Calculated properties

Calculations on the reaction Mo(CO)6 → Mo(CO)5* + CO at a full inhibitor layer of butylamine (bound by BuNH2 → C4H11N*; 1.7 per nm²) on amorphous Si3N4 with 4.3 NH2 and 4.3 NH per nm² (1.16 nm² cell, gas at 10 Pa) with transition-state theory on rev-vdW-DF2//r²SCAN+rVV10 (remark: not checked against measurements; its edge-sharing tetrahedra may be unusually reactive; one patch of a glass that a learned potential made; the reference layer relaxed to a lower form; the slab has a lower form; with estimated vibrations) yield a log10(net TOF / s⁻¹) at 150 °C, without competing reactions of -7.9, a log10(net TOF / s⁻¹) at 250 °C, without competing reactions of -6.4 and a log10(net TOF / s⁻¹) at 350 °C, without competing reactions of -5.4.

With r²SCAN-D4//ωB97X-D3(BJ), we obtain for WO → W + O (gas phase) (remark: not checked against measurements; includes a large, rough spin-orbit shift; a ground state's spin is unsure) a BDE at 0 K of 6.93 eV.

With rev-vdW-DF2 with HSE06 band edges, we obtain for O-site Si (Si_O) in HfZrO4 (P21, no. 4) (ordered alloy, 2a site coordinated by 2 Zr, 1 Hf and 1 O at an average distance of 2.21 Å, chemical potentials set to those of the pure elements) (remark: an unsure finite-size correction; not checked against measurements) an E_form (EF at midgap) of 6.69 eV and a ground-state defect charge for EF − EV = Eg/2 of 6 e.

With r2SCAN meta-GGA, we obtain for SnO2 (P42/mnm) doped on the Sn site at an atomic ratio Mo/(Mo + Sn) = 2.08% (5.7×10²⁰ cm⁻³) (periodic array of neutral dopants, at the undoped r2SCAN lattice, site symmetry mmm) (remark: not checked against measurements) an interatomic distance from Mo averaged over its first nearest neighbors (1NN) of 2.030 angstrom, a shortest bond length around Mo of 2.005 angstrom, a longest Mo nearest-neighbor bond length of 2.043 angstrom, an off-site displacement of the molybdenum atom of 0.00 angstrom, a magnetic moment per impurity atom of 1.92 μ_B and an average bond length of the replaced host atom before doping of 2.064 angstrom.

Calculations on the gas-phase dissociative ionization e⁻ + RuCpEt(CO) → RuCpEt⁺ + CO + 2 e⁻ with PBE0-D3(BJ)//ωB97X-D3(BJ) (remark: not checked against measurements) yield a thermochemical threshold at 0 K of 8.83 eV.

Calculations on Al self-diffusion along the coincidence interface of Al(111) with Ti-terminated TiN(111) (matched at 13:12 surface cells, rotated by 16.1°, TiN strained by -1.7% and -1.7%) with r2SCAN meta-GGA (remark: this method missed its lab check; an idealized interface) yield a V_Al formation energy of 0.60 eV and a formation energy of the Al self-interstitial atom (SIA) of 1.62 eV.

With HSE06 hybrid DFT, we obtain for a Si atom (bonded to 3 Si at 2.29 to 2.31 Å; 2.3 Å from the defect's centre; 4.0 Å into the Si from the interface) at interstitial H (charge 0; spin moment 1 μB; 1.9 Å into the Si from the interface) in a stack of SiO2 on Si(001) (model 2) (remark: one small model of the interface) an IAO partial charge on Si in the ground state of -0.13 e.

With B2GP-PLYP-D3(BJ)//ωB97X-D3(BJ), we obtain for the gas-phase dissociation RhCp(CO)(PF3) → RhCp(CO) + PF3 (remark: not checked against measurements; a ground state's spin is unsure) a BDE at 0 K of 2.64 eV.

With r2SCAN meta-GGA, we obtain for an unsupported Ø 1.01 nm nanowire with [100] axial orientation, made of Mo (Im-3m, no. 229) (temperature 300 K, axial current flow, 16 atoms in the 1D unit cell) (remark: not checked against measurements) a Sharvin conductance of 14.2 G₀, a ballistic electrical conductance divided by cross-section area of 1.39 ×10¹⁵ S/m², a ballistic G/A as a fraction of the bulk value of 1.13 and a fraction of bulk conductivity at the same constant scattering time of 0.712.

With harmonic transition-state theory on optB88-vdW//rev-vdW-DF2, we obtain for the dissociation step *CCHCHCHCC → *CCHCHCHC + *C on the (111) facet of Al3Sc terminated by both Al and Sc (remark: the same calculation in rev-vdW-DF2 missed its lab check on barriers) a lg(k_fwd/s⁻¹) at 200 °C of 6.8, a lg(k_fwd/s⁻¹) at 300 °C of 7.8 and a lg(k_fwd/s⁻¹) at 400 °C of 8.5.

Calculations on the bimolecular gas-phase exchange Al(CH3)2Cl + AlI3 → Al(CH3)ClI + Al(CH3)I2 with collision theory for hard spheres 5 Å across (remark: not checked against measurements; no saddle was found, and the real rate may be far lower) yield a common logarithm of an upper bound on the second-order rate coefficient in cm³ molecule⁻¹ s⁻¹ at 100 °C in the infinite-pressure limit of -9.6, a common logarithm of an upper bound on the second-order rate coefficient in cm³ molecule⁻¹ s⁻¹ at 200 °C in the infinite-pressure limit of -9.5, a common logarithm of an upper bound on the second-order rate coefficient in cm³ molecule⁻¹ s⁻¹ at 300 °C in the infinite-pressure limit of -9.5 and a common logarithm of an upper bound on the second-order rate coefficient in cm³ molecule⁻¹ s⁻¹ at 400 °C in the infinite-pressure limit of -9.5.

With r2SCAN meta-GGA, we obtain for polar orthorhombic (Pca21) ZrO2 with Gd on 12.5% of the cation sites and compensating vacancies on 3.12% of the O sites ((111) film at +2% biaxial strain, one quasi-random Zr28Gd4O62 cell) (remark: not checked against measurements; the polar phase is strongly distorted; a more distorted form of the stress-free polar phase is lower) a cell parameter a of 5.346 angstrom, a lattice parameter b of 5.169 angstrom and a c-axis lattice parameter of 5.208 angstrom.

Calculations on Si-O bond breaking by H2O in the water-solvated Si(OSiH3)2(OCH3)-OSiH3 cluster model of SiO2 (3 additional explicit water molecules, pure water, associative mechanism) with LC-ωPBE-D3(BJ)/SMD//B3LYP-D4 (remark: this method missed its lab check) yield a G(reactant complex) − G(separated reactants) at 25 °C of 21.4 kJ mol⁻¹, a ΔG_TS1 relative to the sum of the isolated reactants (Si–O bond making, T = 25 °C) of 61.9 kJ mol⁻¹, a relative free energy ΔG of the adduct IM1 at 25 °C (separated reactants taken as zero) of 57.5 kJ mol⁻¹, a G(INT2, adduct) − G(separated reactants) at 25 °C of 84.5 kJ mol⁻¹, a relative Gibbs energy of intermediate 3 (adduct, 25 °C, separated reactants = 0) of 73.3 kJ mol⁻¹ and a ΔG(INT4) vs. separated reactants (adduct, 25 °C) of 72.9 kJ mol⁻¹.

With DD-PBE0 on r²SCAN geometries, we obtain for In dissolved interstitially in low-k organosilicate glass (SiCOH) with two CH3 groups for every three Si (in charge state +1, mean value across supercells) (remark: not checked against measurements; the glass is a bond-switching model) an Em for migration 10 Å away from the lowest-energy site of 0.78 eV.

With r²SCAN with HSE06 band edges + a hydrogenic model with r²SCAN's band mass, we obtain for Li in an interstitial position (Li_i) in wurtzite ZnO (P63mc, no. 186) (under the most favourable growth conditions for the dopant, Δμ_Li = -1.38 eV relative to the elemental phase) (remark: a lower state may be missing; not checked against measurements) an E_form at the VBM (q = 0) of 0.95 eV.

Calculations on As on C's site next to a vacancy of C in C (Fd-3m) (charge +1, spin 1, about D3d symmetry, nucleus: C with 4 C at 1.54 to 1.56 Å, 2.46 Å from the atom with the most spin, mean of 6 alike) with DD-PBE0 on HSE06 geometries yield a ¹³C Fermi contact term a of 3.30 MHz, a b(¹³C) (where A∥ = a + 2b) of 1.18 MHz and a net spin within the atom's Voronoi cell of 0.016 electrons.